Computed values

TASK on r²SCAN geometries gives GaN (space group P63mc) doped with 2.7×10²¹ cm⁻³ Zr (6.25% of the Ga sublattice) (neutral dopants in a periodic supercell, undoped r2SCAN lattice parameters, without SOC) (remark: not checked against measurements; dopant states pin the Fermi level, so the carrier count is an estimate) a Fermi level above the conduction band edge (undoped host with as many electrons in rigid bands) of 1.498 eV and a density of states at the Fermi level (undoped host with as many electrons in rigid bands) of 2.3e+21 per eV per cm³. TASK on r²SCAN geometries predicts that molybdenum-doped Zn2SnO4 (P4122) (Mo on 3.12% of Zn sites, 7.7 × 10²⁰ Mo atoms per cm³) (neutral impurity under periodic boundary conditions, site surrounded by 6 O, cell held at the undoped r2SCAN lattice, without spin-orbit coupling) (remark: not checked against measurements) has a Fermi level above the conduction band edge (undoped host with as many electrons in jellium) of 0.893 eV. TASK on r²SCAN+rVV10 geometries gives γ-InSe (R3m) with 3.12 at.% of the Se sublattice occupied by Br (5.3×10^20 cm^-3) (bulk layered crystal, ordered array of neutral dopants, site bonded to 3 In in the upper half of its layer (along z), undoped r2SCAN+rVV10 lattice, site symmetry 3m, no SOC) (remark: not checked against measurements; another form is close in energy, and other methods may prefer it) a Fermi level above the conduction band edge (undoped host with as many electrons in rigid bands) of 0.687 eV and a density of states at the Fermi level (undoped host with as many electrons in rigid bands) of 4.5e+21 per eV per cm³. DFT-r2SCAN predicts that bulk CdTe (F-43m) in which 6.25% of the cadmium sites are occupied by aluminum (impurity density 9.0×10²⁰ cm⁻³) (non-SOC calculation, ordered array of charge-neutral dopants, undoped r2SCAN+rVV10 cell parameters) (remark: not checked against measurements) has a Fermi level above the conduction band edge (undoped host with as many electrons in rigid bands) of 1.141 eV and a density of states at the Fermi level (undoped host with as many electrons in rigid bands) of 5.1e+21 per eV per cm³. LAK on r²SCAN geometries predicts that wurtzite CdS (P63mc) with Br on 1.39% of the S sites (2.8×10²⁰ cm⁻³) (periodic array of neutral dopants, at the undoped r2SCAN+rVV10 lattice, no spin-orbit coupling) (remark: not checked against measurements) has a Fermi level above the conduction band edge (undoped host with as many electrons in rigid bands) of 0.625 eV and a density of states at the Fermi level (undoped host with as many electrons in rigid bands) of 8.5e+20 per eV per cm³. TASK on r²SCAN geometries gives the F-43m phase of BP with S-for-P substitution at 3.12% of the P positions (doping level 1.3×10²¹ cm⁻³) (neutral dopants in a periodic supercell, undoped r2SCAN lattice parameters, without SOC) (remark: not checked against measurements) a Fermi level above the conduction band edge (undoped host with as many electrons in jellium) of 0.318 eV. LAK on r²SCAN geometries predicts that iodine-doped SnO2 (space group P42/mnm) with 3.12% of the oxygen substituted (1.7×10²¹ dopant atoms/cm³) (periodic array of neutral dopants, undoped r2SCAN lattice, site symmetry m, no SOC) (remark: not checked against measurements; the host is distorted throughout the cell; another form is close in energy, and other methods may prefer it) has a Fermi level above the conduction band edge (undoped host with as many electrons in rigid bands) of 1.537 eV and a density of states at the Fermi level (undoped host with as many electrons in rigid bands) of 2.3e+21 per eV per cm³. LAK on r²SCAN geometries predicts that cubic SrTiO3 (Pm-3m) with W on 12.5% of the Ti sites (2.1×10²¹ cm⁻³) (periodic array of neutral dopants, at the undoped r2SCAN lattice, no spin-orbit coupling) (remark: not checked against measurements) has a Fermi level above the conduction band edge (undoped host with as many electrons in jellium) of 0.336 eV.